DFT results

With revTPSS, we obtain for monoclinic Sr₃AuSi₃ in No. 12 a density ρ of 4.92 g cm⁻³ and a density of states at the Fermi level of 0.42 per eV per atom.
With r2SCAN+rVV10, we obtain for rhombohedral InBi₃Sb₆ in No. 166 a density ρ of 8.09 g cm⁻³, an energy above the lowest-energy combination of other phases of 84 meV atom⁻¹, an energy of cohesion of 2.67 eV per atom and a density of states at the Fermi level of 0.44 per eV per atom.
Calculations on cubic Hf₃SnO₈ in No. 215 with PBEsol yield a density ρ of 9.86 g cm⁻³ and an energy above the lowest-energy combination of other phases of 53 meV atom⁻¹.
With PBEsol, we obtain for Zr₂BS MAX phase a density ρ of 5.85 g cm⁻³, an energy above the lowest-energy combination of other phases of 30 meV atom⁻¹ and a density of states at the Fermi level of 0.48 per eV per atom.